Calculated properties

Within r²SCAN+rVV10, TlAlS2 (I4/mcm) is found to have a magnetic moment of 0.00 μB/atom.
Within r2SCAN meta-GGA, InZrS2 (P63/mmc, hexagonal) is found to have a magnetic moment of 0.00 μB/atom.
scheelite-type CaWO4 was studied in HSE06 hybrid DFT, where its magnetic moment equals 0.00 μB/atom.
LuNi4P2 (P42/mnm) was studied in r2SCAN meta-GGA, where its magnetic moment equals 0.00 μB/atom.
Within r2SCAN meta-GGA, Bi12SnO20 (I23, cubic) is found to have a magnetic moment of 0.00 μB/atom.
Tl2Pb2O3 (I213, cubic) was studied in r2SCAN meta-GGA, where its magnetic moment equals 0.00 μB/atom.
Li2TeCl6 (P42/mnm, tetragonal) was studied in r²SCAN+rVV10, where its magnetic moment equals 0.00 μB/atom.
Within r2SCAN meta-GGA, LiAl(TeO3)2 (P21, monoclinic) is found to have a magnetic moment of 0.00 μB/atom.
Na5Y4Si4O16F (I-4, tetragonal) was studied in r2SCAN meta-GGA, where its magnetic moment equals 0.00 μB/atom.
Hg3SiF6 (P2/m) was studied in r²SCAN+rVV10, where its magnetic moment equals 0.00 μB/atom.
CsLi2Sb (Fm-3m, cubic) was studied in HSE06 hybrid DFT, where its magnetic moment equals 0.00 μB/atom.
Within r²SCAN+rVV10, YAg2ScF12 (P-1) is found to have a magnetic moment of 0.00 μB/atom.
Within r²SCAN+rVV10, BaLuTe2 (R-3m, rhombohedral) is found to have a magnetic moment of 0.00 μB/atom.
Within r2SCAN meta-GGA, LiCo2As2 (I4/mmm) is found to have a magnetic moment of 0.00 μB/atom.
Within r2SCAN meta-GGA, RhPS (Pca21) is found to have a magnetic moment of 0.00 μB/atom.
Within r2SCAN meta-GGA, TaNb6Bi (Pm-3, cubic) is found to have a magnetic moment of 0.00 μB/atom.